Calculated properties

## europium hydride EuH₂ (Fm-3m)
PBE+U results
remark: doubtful
average DOS within approximately ±0.2 eV of the Fermi level: 0.092 states/eV per atom
spin polarization near the Fermi level: 97.19 %

## cadmium hafnium tin oxide Cd₄HfSnO₈ (P2/m), +0.5% biaxial strain in the (010) plane
GGA-PBE results
volume per atom: 13.5 A^3/atom

## hafnium titanium tantalum nitride HfTi₂Ta₂N₅ (R3m)
GGA-PBEsol results
remark: doubtful
average DOS within approximately ±0.2 eV of the Fermi level: 0.364 states/eV per atom

## YB4 (P4/mbm)
DFT-LDA results
average DOS within approximately ±0.4 eV of the Fermi level: 0.108 states/eV per atom

## La-Ni-Sn compound LaNiSn (Pnma)
GGA-PBE results
largest single-site spin moment (m_max): 0.000 Bohr magnetons

## Bi2NbTe3 (P-3m1)
rev-vdW-DF2 results
remark: doubtful: it relaxed to a cell whose proportions differ from the given one's by over 8%
volume per atom: 31.0 A^3/atom

## ordered GaAs₀.₇₅Sb₀.₂₅ (Amm2)
SevenNet-l3i5 (machine-learned potential) results
remark: without LO-TO splitting
highest phonon wavenumber at q = 0 (without LO–TO splitting): 215 1/cm

## GaTlPAs (P3m1)
PET-OMat-S (machine-learned potential) results
volume per atom: 26.1 A^3/atom